First-principles data

compound & space group & case & functional & remark & result \\
\hline
rhombohedral Sb$_{2}$Te$_{3}$ & - & uniaxial strain ε = +0.8% along [1-100] & r2SCAN+D3(BJ) & - & mean strain normal to the load axis -0.259 % \\
CuAlO2 & I-42d & - & DFT (r2SCAN) & - & formation energy from the elements -2.08 eV per atom \\
HfScB$_{4}$ & P6/mmm & - & revTPSS & - & cell volume per atom 9.8 Å3/atom \\
ScIn$_{3}$AlN$_{5}$ & R3m & - & BLYP & doubtful: it includes the strain energy of another functional's geometry & formation energy from the elements -0.61 eV per atom \\
Mg$_{2}$Lu$_{2}$Zr & I4/mmm & - & r2SCAN+SOC & - & DOS near E$_{F}$ (about ±0.2 eV) 0.669 states/eV per atom \\
ZrCo$_{2}$P$_{2}$ & P-3m1 & under 1.5 GPa & hybrid DFT (HSE06) & - & DOS near E$_{F}$ (about ±0.2 eV) 0.459 states/eV per atom \\
In$_{3}$Ga$_{2}$B$_{2}$P$_{7}$ & R3m & - & PET-OMat-S (machine-learned potential) & - & incompressibility 74 GPa \\
SrPdAg$_{4}$ & P-6m2 & - & HISS+SOC & - & theoretical electronic band gap 0.00 eV \\
Zn$_{2}$Al & I4/mmm & - & hybrid DFT (HSE06) & without LO-TO splitting & highest phonon wavenumber at q = 0 (without LO–TO splitting) 321 cm^-1 \\
BaBiBS$_{4}$ & C2/m & - & PET-MAD-S 1.6 (machine-learned potential) & - & formation energy from the elements -1.15 eV per atom \\
RbSr2O6At & R-3 & - & DFT (r2SCAN) & - & unit-cell edge length a 6.409 Å; unit-cell edge length c 14.95 Å; mass density 5.308 g/cm3; ⟨d$_{NN}$⟩ 2.170 Å \\
CaZn$_{5}$As$_{4}$ & P-3m1 & - & PET-MAD-S 1.6 (machine-learned potential) & - & elastic tensor component C$_{11}$ 61.56 GPa; elastic tensor component C$_{12}$ 104.3 GPa; elastic tensor component C$_{13}$ 33.52 GPa; elastic tensor component C$_{33}$ 114.1 GPa; elastic tensor component C$_{44}$ -52.55 GPa \\